First-principles data

a-SiO2 (4.1 OH/nm²), reaction O-H* + HfCl4 → O-HfCl3* + HCl at a full inhibitor layer of HCOOH (bound by HCOOH + OH* → CHO2* + H2O; 4.1 per nm²), less one molecule per cell,, surface cell area 1.45 nm², p = 10 Pa / transition-state theory on r2SCAN+rVV10 (remark: not checked against measurements; one patch of a glass that a learned potential made; the slab has a lower form; with estimated vibrations) / log10 k_des (k_des in s⁻¹) for the gaseous product at 250 °C 12.0 / log10 of the probability of reaction per gas-surface collision at 250 °C 0.0